DFT results

Crystal & Space group & System & Functional & Result \\
\hline
rhombohedral Ti$_{2}$RuFeO$_{6}$ & R3, #146 & uniaxial strain ∥ [11$\bar{2}$0]: -1.5% & DFT (PBEsol) & strain energy 0.690 meV atom⁻¹; uniaxial stress σ (positive in tension) -1.583 GPa \\
cristobalite-type BAsO$_{4}$ & - & under biaxial strain of +3% in the (001) plane, other dimensions fixed & DFT (PBEsol) & strain energy 5.868 meV atom⁻¹; mean biaxial stress (tension positive) 2.825 GPa \\
orthorhombic VTa$_{2}$NbC$_{4}$ & Pmm2, #25 & uniaxial strain ∥ [100]: -1.5% & DFT (PBEsol) & strain energy 3.764 meV atom⁻¹; uniaxial stress σ (positive in tension) -7.472 GPa \\
orthorhombic Tl$_{2}$Cu$_{2}$SnS$_{4}$ & Ibam, #72 & (100)-plane biaxial strain: -1.2% & DFT (PBEsol) & strain energy 0.888 meV atom⁻¹; mean biaxial stress (tension positive) -0.476 GPa \\